Simulation summary

Crystal, Symmetry, Functional, Result
C16H15, P-1, r2SCAN+rVV10, "electrons per atom (filled shells, C 2p) 3.1; band centre from the valence band top (filled shells, C 2p) -6.14 eV; electrons per atom (filled shells, H 1s) 0.7; band centre from the valence band top (filled shells, H 1s) -6.23 eV"
Bi3Te4, R-3m, r2SCAN+rVV10, "electrons per atom (filled shells, Bi 6s) 2.0; band centre from the Fermi level (filled shells, Bi 6s) -11.59 eV; electrons per atom (filled shells, Bi 6p) 2.7; electrons per atom (filled shells, Te 5s) 1.9; band centre from the Fermi level (filled shells, Te 5s) -11.69 eV; electrons per atom (filled shells, Te 5p) 4.3"